Simulation summary

interstitial F in amorphous InGaZnO4 of low density (5.53 g/cm³), Fermi level at the conduction band minimum, against ½F2; DFT-r2SCAN (remark: a learned potential made the glass; not checked against measurements); standard deviation over sites of the formation energy (charge -1) 0.25 eV